DFT results

the reaction CH3OH* → CH3* + OH* on Si-terminated tetragonal WSi2(112) by harmonic transition-state theory on r2SCAN+rVV10//rev-vdW-DF2 (remark: the same calculation in rev-vdW-DF2 missed its lab check on barriers; a structure isn't fully relaxed) => lg(k_fwd/s⁻¹) at 200 °C 6.3, lg(k_fwd/s⁻¹) at 300 °C 7.6, lg(k_fwd/s⁻¹) at 400 °C 8.6, log10 of the site-normalized backward rate constant in s⁻¹ at unit coverages, 300 °C -14.7, log10 of the reactive sticking coefficient at 300 °C -1.5
amorphous InGaZnO_x (In/Ga/Zn molar ratio 1/3/2), Ga atom (bonded to 4 O; 2.94 Å from the defect) at interstitial H (charge -1; as H on metal; nearest metals Zn at 1.6 Å, Ga at 1.8 Å, Zn at 2.8 Å, Zn at 2.9 Å and Ga at 2.9 Å) by r²SCAN (remark: not checked against measurements; a learned potential made the glass; usually not the lowest form at this charge; without the cell's charged background, about 0.2 eV higher per unit of positive charge; with the core hole its sign may differ) => ΔEB(Ga 1s, initial state) with respect to the pristine-film Ga average -0.27 eV, initial-state contribution to the Ga 1s binding energy shift, referenced to the same atom with no defect present -0.33 eV
zincblende SiGe, vacancy-fluorine pair (V_Ge–F_i), ordered alloy, total magnetic moment 2 μB for q = -1 and 1 μB for q = -2 by HSE (remark: the spin is unsure; such values missed their lab check) => energy released on relaxing charge state -1 from the equilibrium geometry of charge state -2 to its own 0.17 eV, Huang–Rhys factor in charge state -1, starting from the geometry of charge state -2 13, effective mode energy in charge state -1, one-dimensional -1/-2 configuration coordinate 13 meV, energy released on relaxing charge state -2 from the equilibrium geometry of charge state -1 to its own 0.15 eV, Huang–Rhys factor in charge state -2, starting from the geometry of charge state -1 12, effective mode energy in charge state -2, one-dimensional -1/-2 configuration coordinate 13 meV
amorphous InGaZnO_x (In/Ga/Zn molar ratio 2/1/1), O atom (bonded to 2 In and 2 Zn at 2.04 to 2.21 Å), defect-free quenched configuration #6 by LAK on r2SCAN geometries (remark: such values missed their lab check; a learned potential made the glass; the sign means little, as η is near 1) => C_Q(¹⁷O) 1.00 MHz
gaseous Zn(O2CH), name: (formato)zinc by binary-encounter-Bethe (BEB) theory on Hartree-Fock orbitals with an ωB97M-V threshold (remark: not checked against measurements) => total electron-impact ionization cross section Q_ion(70 eV) 6.93 Å², total electron-impact ionization cross section Q_ion(100 eV) 7.12 Å², total electron-impact ionization cross section Q_ion(200 eV) 6.30 Å², total electron-impact ionization cross section Q_ion(500 eV) 4.18 Å², total electron-impact ionization cross section Q_ion(1000 eV) 2.70 Å²
SiO2 (amorphous, surface OH: 4.1 nm⁻²), band of the rock of CH3 bonded to C (mixed with the C-C stretch of CH2 bonded to C and Si; the lower in wavenumber of 2 such; one mode per cell) at the reacting site after the step O-H* + Si(nPr)Cl3 → O-Si(nPr)Cl2* + HCl, supercell cross-section 1.5 nm² by r2SCAN+rVV10 (remark: one small patch, and a learned potential made the glass; the product may have lower forms) => relative weight of the specified vibration in the band 20 %
amorphous InGaZnO4, O atom (bonded to 2 Ga and 1 Zn; 3.20 Å from the defect) at interstitial H (charge -1; as a hydroxyl; nearest metals Ga at 2.2 Å, Zn at 2.4 Å, Ga at 2.4 Å, In at 2.9 Å and Ga at 3.0 Å) by r²SCAN (remark: not checked against measurements; a learned potential made the glass; metals trap two of the electrons, and in HSE06 such forms are almost never as stable as charge +1; includes a lasting rearrangement of the glass; without the cell's charged background, about 0.2 eV higher per unit of positive charge; with the core hole its sign may differ) => ΔEB(O 1s, initial state) with respect to the pristine-film O average -0.12 eV, initial-state contribution to the O 1s binding energy shift, referenced to the same atom with no defect present -0.32 eV
gas-phase dissociation MoCp2⁻ → MoCp⁻ + Cp by ωB97M-V//ωB97X-D3(BJ) (remark: not checked against measurements) => energy of dissociation at 0 K 4.94 eV
Pb solute at the Σ7(321)[-111] STGB of fcc Au, replacing the least crowded gold atom, one solute atom for every 0.95 nm² by r²SCAN (remark: this method missed its lab check) => solute segregation energy, referenced to a substitutional site in bulk Au (negative values favour segregation) -0.60 eV
Si(100)-(2×1), with one OH and one H on each dimer, and every OH on the same side of the row, band of the O-H stretch of OH bonded to Si (2 modes per cell) at the reacting site before the step O-H* + Hf(NEtMe)4 → O-Hf(NEtMe)3* + HNEtMe, 1.2 nm² cell by GGA-PBEsol => mean bond distance of the stretching bonds 0.974 Å
La in place of Zn at the 180° domain wall on (21-30) in wurtzite ZnO, an IDB* with a kink every 2½ cells, whose step moves those kinks, charge +1, one defect per 89 Å² of wall by LDA on r2SCAN+rVV10 geometries (remark: not checked against measurements; uncorrected for its images' field, which can attract the wall) => migration barrier for the domain-wall step through the defect, easier direction 0.259 eV, ΔE‡ of the domain-wall step through the defect, harder direction 0.268 eV, overall migration barrier of the domain wall past the defect in the easier direction 0.645 eV, Ea for domain-wall motion past the defect (overall, hard direction) 0.681 eV
AlCl3 (aluminium trichloride) [C2/m] by rev-vdW-DF2 => maximum phonon frequency without LO-TO splitting 437 cm⁻¹, ZPE 0.041 eV atom⁻¹, vibrational entropy S_vib(298 K), per mol f.u. 111.4 J/(mol K)
the reaction Co(CH3NC(CH3)NCH2)* → Co* + CH3NC(CH3)NCH2* on Al/Co-terminated CoAl(110) by RPBE//rev-vdW-DF2 (remark: the program warned about an electronic state) => Ea from the adsorbed reactant 0.91 eV
rutile-type iridium(IV) oxide by r2SCAN + spin-orbit coupling (remark: not checked against measurements) => specific Sharvin conductance, (001) plane 0.437 ×10¹⁵ S/m², specific Sharvin conductance, (100) plane 0.545 ×10¹⁵ S/m², specific Sharvin conductance, (110) plane 0.540 ×10¹⁵ S/m², specific Sharvin conductance, (101) plane 0.485 ×10¹⁵ S/m², specific Sharvin conductance, (111) plane 0.512 ×10¹⁵ S/m², mean ballistic G/A, averaged over all planes 0.519 ×10¹⁵ S/m²
gaseous hfac, name: the neutral radical of the hexafluoroacetylacetonato ligand by r2SCAN-D4//ωB97X-D3(BJ) (remark: not checked against measurements) => vertical ionisation energy (VIE) 10.37 eV, electron affinity at the fixed neutral geometry 3.69 eV, vertical detachment energy (VDE) of the anion 4.31 eV
gas-phase dissociative electron attachment e⁻ + InMe2(NH3) → InMe2⁻ + NH3 by r2SCAN-D4//ωB97X-D3(BJ) (remark: not checked against measurements) => 0 K thermochemical threshold energy -0.64 eV